DFT results

With HSE06 (partly with r2SCAN force constants) + T-matrix and Boltzmann transport, we obtain for an iron-for-indium substitution (Fe_In) in zinc-blende InP (neutral defect with 5 unpaired electrons, concentration 1 × 10²⁰ cm⁻³, T = 300 K, RTA) (remark: the same calculation in r2SCAN missed its lab check; leaves out scattering by the defect's spin or reorientation) a ν at 50% cumulative κ_L of 1.4 THz and a phonon MFP at 50% thermal conductivity accumulation of 610 nm.
With PBEsol (partly with r2SCAN force constants) + T-matrix and Boltzmann transport, we obtain for Fe on C's site in 4H-SiC (space group P63mc) (4H polytype, quasi-cubic (k) C site, neutral, Fe relaxed off the site, like an interstitial beside a vacancy, 1e20 defects/cm³, 300 K, relaxation-time approximation) (remark: the same calculation in r2SCAN missed its lab check; from a small supercell, whose images affect the defect strongly) a ν at 50% cumulative κ_L of 2.3 THz and a phonon MFP at 50% thermal conductivity accumulation of 1600 nm.
With r2SCAN + T-matrix and Boltzmann transport, we obtain for a phosphorus interstitial (P_i) in corundum (Al2O3) (charge state +3, free-carrier scattering neglected, defect concentration 1 × 10²⁰ cm⁻³, T = 300 K, RTA) (remark: this method missed its lab check on dopants that give free carriers; the defect's scattering is probably a little low) a ν at 50% cumulative κ_L of 3.8 THz and a phonon MFP at 50% thermal conductivity accumulation of 78 nm.
With PBEsol (partly with r2SCAN force constants) + T-matrix and Boltzmann transport, we obtain for Ta on Ge's site in diamond-cubic Ge (space group Fd-3m) (charge -1, 2 unpaired electrons, no free-carrier scattering, 1e20 defects/cm³, 300 K, relaxation-time approximation) (remark: the same calculation in r2SCAN missed its lab check on dopants that give free carriers; leaves out scattering by the defect's spin or reorientation; from a small supercell, whose images affect the defect strongly; the host's gap nearly or wholly closes in this functional; sensitive to a small gap between the defect's levels) a ν at 50% cumulative κ_L of 0.89 THz and a phonon MFP at 50% thermal conductivity accumulation of 720 nm.
Calculations on a zinc-on-boron substitution in boron nitride (space group F-43m, #216) (charge -1, no free-carrier scattering, 1e20 defects/cm³, 300 K, relaxation-time approximation) with r2SCAN + T-matrix and Boltzmann transport (remark: this method missed its lab check on dopants that give free carriers; the defect's scattering is probably a little low) yield a ν at 50% cumulative κ_L of 11 THz and a phonon MFP at 50% thermal conductivity accumulation of 90 nm.
Calculations on W on Si's site in zinc-blende GeSi (space group F-43m) (ordered model, neutral, 2 unpaired electrons, 1e20 defects/cm³, 300 K, relaxation-time approximation) with HSE06 (partly with r2SCAN force constants) + T-matrix and Boltzmann transport (remark: the same calculation in r2SCAN missed its lab check; leaves out scattering by the defect's spin or reorientation; from a small supercell, whose images affect the defect strongly; the real, disordered material conducts heat much less well) yield a ν at 50% cumulative κ_L of 1.4 THz and a phonon MFP at 50% thermal conductivity accumulation of 290 nm.
With r2SCAN + T-matrix and Boltzmann transport, we obtain for S on N's site in β-Si3N4 (space group P63/m) (2c (on the threefold axis) N site, charge +1, no free-carrier scattering, 1e20 defects/cm³, 300 K, relaxation-time approximation) (remark: this method missed its lab check on dopants that give free carriers; the defect's scattering is probably a little low; this method makes the pure crystal's conductivity far too high) a ν at 50% cumulative κ_L of 3.6 THz and a phonon MFP at 50% thermal conductivity accumulation of 420 nm.
Calculations on a gold-for-magnesium substitution (Au_Mg) in B1 MgO (charge state -1, free-carrier scattering neglected, defect concentration 1 × 10²⁰ cm⁻³, T = 300 K, RTA) with PBEsol (partly with r2SCAN force constants) + T-matrix and Boltzmann transport (remark: the same calculation in r2SCAN missed its lab check on dopants that give free carriers; the defect's scattering is probably a little low; may not be converged in the phonon mesh) yield a ν at 50% cumulative κ_L of 6.7 THz and a phonon MFP at 50% thermal conductivity accumulation of 22 nm.
With PBEsol (partly with r2SCAN force constants) + T-matrix and Boltzmann transport, we obtain for W on Si's site in diamond cubic Si (space group Fd-3m) (neutral, 2 unpaired electrons, 1e20 defects/cm³, 300 K, relaxation-time approximation) (remark: the same calculation in r2SCAN missed its lab check; leaves out scattering by the defect's spin or reorientation; from a small supercell, whose images affect the defect strongly) a ν at 50% cumulative κ_L of 2.6 THz and a phonon MFP at 50% thermal conductivity accumulation of 98 nm.
Calculations on Ta on Al's site in wurtzite AlN (space group P63mc) (charge +2, no free-carrier scattering, 1e20 defects/cm³, 300 K, relaxation-time approximation) with r2SCAN + T-matrix and Boltzmann transport (remark: this method missed its lab check on dopants that give free carriers; the defect's scattering is probably a little low) yield a ν at 50% cumulative κ_L of 6.8 THz and a phonon MFP at 50% thermal conductivity accumulation of 43 nm.
Calculations on a vanadium-for-indium substitution in ZnInGaO4 (space group R3m) (ordered structure, +2 charge state, defect concentration 1×10²⁰ cm⁻³, 300 K, RTA, electron-phonon scattering neglected) with r2SCAN + T-matrix and Boltzmann transport (remark: this method missed its lab check on dopants that give free carriers; the defect's scattering is probably a little low; the change in the bonds probably reaches beyond the atoms calculated; the real, disordered material conducts heat much less well) yield a ν at 50% cumulative κ_L of 1.3 THz and a phonon MFP at 50% thermal conductivity accumulation of 230 nm.
Calculations on a molybdenum-for-gallium substitution (Mo_Ga) in zinc-blende GaP (charge state -1, free-carrier scattering neglected, defect concentration 1 × 10²⁰ cm⁻³, T = 300 K, RTA) with r2SCAN + T-matrix and Boltzmann transport (remark: this method missed its lab check on dopants that give free carriers; the defect's scattering is probably a little low) yield a ν at 50% cumulative κ_L of 1.9 THz and a phonon MFP at 50% thermal conductivity accumulation of 760 nm.
With r2SCAN + T-matrix and Boltzmann transport, we obtain for a magnesium interstitial (Mg_i) in C (space group Fd-3m) (neutral defects, 1 × 10²⁰ cm⁻³, 300 K, RTA) (remark: this method missed its lab check) a ν at 50% cumulative κ_L of 3.7 THz and a phonon MFP at 50% thermal conductivity accumulation of 2700 nm.
Calculations on an oxygen interstitial (O_i) in zinc-blende BAs (neutral defects, 1 × 10²⁰ cm⁻³, 300 K, RTA) with r2SCAN + T-matrix and Boltzmann transport (remark: this method missed its lab check; rough, as an atom is too loosely held to be harmonic) yield a ν at 50% cumulative κ_L of 3.7 THz and a phonon MFP at 50% thermal conductivity accumulation of 310 nm.
With PBEsol (partly with r2SCAN force constants) + T-matrix and Boltzmann transport, we obtain for a nitrogen-for-oxygen substitution (N_O) in tetragonal GeO2 (charge state -1, free-carrier scattering neglected, defect concentration 1 × 10²⁰ cm⁻³, T = 300 K, RTA) (remark: the same calculation in r2SCAN missed its lab check on dopants that give free carriers; the defect's scattering is probably a little low) a ν at 50% cumulative κ_L of 3.9 THz and a phonon MFP at 50% thermal conductivity accumulation of 61 nm.
Calculations on a hydrogen interstitial (H_i) in bixbyite In2O3 (space group Ia-3) (charge state +1, free-carrier scattering neglected, defect concentration 1 × 10²⁰ cm⁻³, T = 300 K, RTA) with HSE06 (partly with r2SCAN force constants) + T-matrix and Boltzmann transport (remark: the same calculation in r2SCAN missed its lab check on dopants that give free carriers; the defect's scattering is probably a little low) yield a ν at 50% cumulative κ_L of 1.5 THz and a phonon MFP at 50% thermal conductivity accumulation of 130 nm.